formula	case	theory	remark	ΔE_ads (negative means binding) [eV]
AlMe2(OiPr) adsorbed on α-cristobalite SiO2(101) with 2.4 OSiMe3 and 2.4 OH per nm²	molecular adsorption, coverage 0.61 nm⁻²	ωB97M-V//r2SCAN+rVV10	not checked against measurements; distant slab atoms move, so it may depend on the cell's size; one of several forms of this termination; counts from the monomer, though the vapour can be largely dimers	-1.25
W(CO)6 on Si(100)-(2×1) where every dimer carries one NH2 on one atom and one H on the other, the NH2 always on the same side of the row	molecular adsorption, coverage 0.85 nm⁻²	HSE06-D3//r2SCAN+rVV10	not checked against measurements	-0.56